crystal; system; theory; result
isolated Lu⁰–Ta⁰ atom pair; lowest unrestricted SCF solution located; scalar-relativistic r²SCAN; "expectation value of the total spin-squared operator S² at r = 0.4 Å 0.25; expectation value of the total spin-squared operator S² at r = 0.45 Å 1.03; expectation value of the total spin-squared operator S² at r = 0.5 Å 0.00; expectation value of the total spin-squared operator S² at r = 0.6 Å 0.97; expectation value of the total spin-squared operator S² at r = 0.7 Å 0.00; expectation value of the total spin-squared operator S² at r = 0.8 Å 2.01"
an isolated pair of neutral Hf and Hg atoms; lowest electronic state found, spin-unrestricted; scalar-relativistic r²SCAN; "expectation value of the total spin-squared operator S² at r = 1.6 Å 6.01; expectation value of the total spin-squared operator S² at r = 1.8 Å 6.01; expectation value of the total spin-squared operator S² at r = 2 Å 6.01; expectation value of the total spin-squared operator S² at r = 2.2 Å 2.14; expectation value of the total spin-squared operator S² at r = 2.4 Å 2.15; expectation value of the total spin-squared operator S² at r = 2.6 Å 2.15"